Computed values

Compound; System; Method; Remark; Result
hafnium-doped R3m InGaZnO4 with a dopant concentration of 3.1×10²¹ cm⁻³ (25% of the indium sites); crystal with Ga and Zn in separate layers, periodic array of neutral dopants, at the undoped r2SCAN lattice, site symmetry 3m; r2SCAN; not checked against measurements; "⟨dNN⟩ around Hf 2.099 angstrom; Hf off-centering distance 0.03 angstrom; mean nearest-neighbour distance at the substitution site in the pristine host 2.188 angstrom"
β-Ga2O3 (C2/m) with Hf on 2.5% of the Ga sites (9.5×10²⁰ cm⁻³); periodic array of neutral dopants, site beside 6 O, at the undoped r2SCAN lattice, site symmetry m; r2SCAN; not checked against measurements; "⟨dNN⟩ around Hf 2.067 angstrom; minimum nearest-neighbour distance of Hf 2.003 angstrom; largest first-shell Hf–neighbor separation 2.142 angstrom; Hf off-centering distance 0.08 angstrom; mean nearest-neighbour distance at the substitution site in the pristine host 1.998 angstrom"
SnO2 (P42/mnm) with Hf on 6.25% of the Sn sites (1.7×10²¹ cm⁻³); periodic array of neutral dopants, at the undoped r2SCAN lattice, site symmetry mmm; r2SCAN; not checked against measurements; "⟨dNN⟩ around Hf 2.070 angstrom; minimum nearest-neighbour distance of Hf 2.069 angstrom; largest first-shell Hf–neighbor separation 2.071 angstrom; Hf off-centering distance 0.00 angstrom; mean nearest-neighbour distance at the substitution site in the pristine host 2.064 angstrom"